According to r2SCAN+rVV10, ordered Hf0.5Ti0.5S2 (C2/c) has a formation enthalpy of -1.73 eV atom⁻¹.